With ωB97M-V//ωB97X-D3(BJ), we obtain for gaseous SiF3(iPr-amd) (name: (N,N'-diisopropylacetamidinato)trifluorosilane) (remark: the ion is at best metastable) a root-mean-square radius of the extra electron's orbital in the relaxed anion of 1.8 Å.